First-principles data

- zinc-blende AlP (F-43m), Gd on Al's site: r2SCAN nearest-neighbour Gd–P distance, charge state +1 2.64 angstrom, Gd displacement from the ideal lattice site, charge state +1 0.58 angstrom, nearest-neighbour Gd–P distance, charge state 0 2.63 angstrom, Gd displacement from the ideal lattice site, charge state 0 0.20 angstrom